DFT results

[r2SCAN energies of spin-polarised determinants] VV (q = 0) in 3C-SiC with one back Sn and strain components (−2%, +0.2%, −2%): singlet–triplet gap (ES − ET) = 0.16 eV
[r2SCAN with broken-symmetry determinants] NV⁻ center in diamond with Si at the cap and back sites under (0, 0, −1)% strain, with 1% ¹³C and 10% ²⁹Si: singlet–triplet gap (ES − ET) = 0.12 eV